r2SCAN meta-GGA run on Pca2_1 ZrO2 with 12.5 cat.% Al clustered on adjacent cation sites and compensating V_O on 3.12% of O sites, unclamped Zr28Al4O62 supercell, homogeneous polarization inversion that interconverts the polar and nonpolar layers (remark: the same calculation in r2SCAN+rVV10 missed its lab check; real films switch at far lower fields) finished: intrinsic coercive field from the path's steepest slope (forward) = 5.1 MV/cm, intrinsic coercive field from the path's steepest slope (backward) = 6.7 MV/cm
DFT-LDA run on polar orthorhombic (Pca21) ZrO2 with N on 3.12% of the anion sites and compensating vacancies on 1.56% of the O sites, (001) film at -2% biaxial strain, Zr32O61N2 cell, uniform polarization reversal with the polar and spacer layers swapping roles (remark: the same calculation in r2SCAN+rVV10 missed its lab check; real films switch at far lower fields) finished: intrinsic coercive field from the path's steepest slope (forward) = 13.0 MV/cm, intrinsic coercive field from the path's steepest slope (backward) = 8.8 MV/cm